Calculations on the Ag_Ti defect in hafnium titanium molybdenum silicide (HfTiMoSi6) (P2, no. 3) (substituted fraction x = 1/4) with DFT-r2SCAN yield an average DOS within approximately ±0.4 eV of the Fermi level of 0.297 states/eV per atom.
Calculations on a (11-20) slab of BaLa2Co intermetallic (R3m, no. 160) (4.1 Å thin film) with DFT-PBEsol yield an average DOS within approximately ±0.2 eV of the Fermi level of 1.048 states/eV per atom.